Compound & Symmetry & Method & Result \\
\hline
Sr2Pd4SnGe3 & P-4m2 & r2SCAN meta-GGA & mean Bader charge on strontium atoms 1.42 e; mean Bader charge on palladium atoms -0.73 e; mean Bader charge on tin atoms 0.28 e; mean Bader charge on germanium atoms -0.07 e \\
Sc3Ni2Ag3 & P-62m & r2SCAN meta-GGA & (ρλ)_max (worst transport axis) 13.3 ×10⁻¹⁶ Ω m² \\
S$_{2}$BrCl & P1 & r2SCAN+rVV10 & volume per atom 29.6 Å^3/atom \\
Pd$_{5}$TlTe (palladium thallium telluride) & P4/mmm & r2SCAN meta-GGA & plasma frequency ω$_{p}$ 3.54 eV; rms electron group velocity at E$_{F}$ 4.65 ×10⁵ m/s; ρ$_{0λ}$ product 20.2 ×10⁻¹⁶ Ω m²; plasma frequency along the direction where it is lowest 3.46 eV; Drude plasma energy (maximum over directions) 3.69 eV; figure of merit ρλ along the optimal transport axis 20.1 ×10⁻¹⁶ Ω m² \\